First-principles data

[r²SCAN] Ca3Pd4P4 [Immm, orthorhombic]: enthalpy of formation = -0.98 eV per atom
[r2SCANh] MgZrN2 [I41/amd, tetragonal]: volume per atom = 11.4 Å^3/atom
[the RPA on formation and cohesion (on r2SCAN's orbitals)] chalcopyrite ZnSiAs2 (remark: from grey As): ΔEf^RPA = -0.27 eV per atom; vs experimental value: formation enthalpy = -92.9 kJ/mol
[r²SCAN] TiV3 [P4/nmm, tetragonal]: magnetic moment per atom = 0.00 μB per atom